Sr2NiP in Amm2, No. 38 was studied in SevenNet-0 (machine-learned potential), where its formation energy equals -0.61 eV/atom. Si3Ge11 in R3m, No. 160 was studied in r²SCAN (remark: doubtful), where its electron effective mass equals 0.20 m_e. cubic BaFeO3 (biaxially strained by +2.4% in the (111) plane) was studied in HISS, where its computed band gap equals 0.00 eV. BaMgSF2 in P4mm was studied in PBEsol, where its bulk modulus equals 59 GPa. Within HSE06, Sc2Ni3Rh3B4 in Cmmm is found to have a density of states within about 0.4 eV of the Fermi level of 0.266 states/eV per atom, a shear modulus (Hill average) of 127.0 GPa, a Young's modulus (Hill average) of 321.5 GPa, a highest zone-centre vibration of the computed cell of 773.5 cm⁻¹, a Poisson's ratio (Hill average) of 0.266 and a longitudinal speed of sound in a polycrystal of 7.301 km/s. Within PBEsol, CaLiZrIn in F-43m, No. 216 is found to have a lowest optical phonon at the zone centre (negative if imaginary) of 127.4 cm⁻¹. ordered Hg0.5Cd0.5Se0.75Te0.25 in Pm, No. 6 was studied in r²SCAN, where its volume equals 30.7 Å³/atom. Within PET-OMat-S+D3(BJ) (machine-learned potential), AlPSnS in P3m1, No. 156 is found to have a lowest optical phonon at the zone centre (negative if imaginary) of 62.85 cm⁻¹.